DFT results

BaSn2O3 [C2/c], (111) surface, ending in Sn over Ba
functional: r2SCAN meta-GGA
surface energy: 0.30 J m⁻²

C [Fd-3m], Mg on C's site next to Si on C's site
functional: HSE06 hybrid DFT
(1+/0) charge transition level above the VBM: 0.14 eV
(1+/0) charge transition level below the CBM: 5.16 eV
(0/1−) charge transition level above the VBM: 4.26 eV
(0/1−) charge transition level below the CBM: 1.04 eV
(1−/2−) charge transition level above the VBM: 4.79 eV
(1−/2−) charge transition level below the CBM: 0.51 eV

monoclinic IGZO [P2/m], aluminum replacing zinc complexed with a gallium-site vacancy, an ordered alloy
functional: r2SCAN meta-GGA
remark: Al_Zn–v_Ga can rearrange into a lower defect
metastable (0/1−) charge transition level above the VBM: 0.28 eV

cubic intermetallic Sc₁₂Fe₆Sn [Im3̄], neutral scandium-site vacancy, Sc-rich
functional: r2SCAN meta-GGA
formation energy of the unrelaxed defect: 2.86 eV
variation of the total magnetic moment: 0.9 μ_B

Pt2Al [Pnma], neutral Pt vacancy, site 4c at 0.05 0.25 0.21, Pt-rich
functional: r2SCAN meta-GGA
formation energy of the unrelaxed defect: 1.48 eV
variation of the total magnetic moment: 0.0 μ_B

monoclinic GaSr₂SiP [P2₁/m], boron replacing silicon
functional: r2SCAN+rVV10 with HSE06 band edges
number of unpaired electrons per defect of charge 0: 1
number of unpaired electrons per defect of charge -1: 0.00

LiTlS [P4/nmm], interstitial S, in the growth that favours it most
functional: r2SCAN+rVV10 with HSE06 band edges
remark: further charges may be stable
defect formation energy E^f for a mid-gap Fermi level: 0.78 eV

KGdGeS4 [P21], (10-1) surface, ending in Gd over S, from the bulk band edges
functional: r2SCAN+rVV10
valence band maximum below the vacuum level: 5.52 eV

tetragonal copper titanium telluride (Cu₄TiTe₄) [I4̄2m], (101) surface, terminated by half a plane of Cu, with Te beneath, from the bulk band edges
functional: r2SCAN meta-GGA
conduction band minimum below the vacuum level: 3.70 eV

Y4Mo4O11 [Pbam], (010) surface, ending in Y over Y and 4 O
functional: r2SCAN+U
surface energy: 1.53 J m⁻²

orthorhombic niobium platinum silicide (NbPtSi) [Pnma], neutral silicon-site vacancy, Si-rich
functional: r2SCAN meta-GGA
defect formation energy: 2.19 eV

triclinic AgC₄NH₃I [P1̄]
functional: r2SCAN+rVV10
hull distance: 202 meV/atom
E_coh per atom: 4.76 eV/atom
ρ: 3.53 g/cm^3
formation energy with SOC: -0.034 eV/atom